Calculated properties

r2SCAN gives a Si vacancy near the interface of nitrided SiO2 on the polar faces of 4H-SiC (3.2 Å into the 4H-SiC from interface 1, the Si face, (0001), of 4H-SiC against nitrided SiO2) (remark: one site in one model; a metastable level in HSE06; the same calculation in HSE06 missed its lab check) a transition level above valence band of 4H-SiC (-1/-2) of 1.71 eV.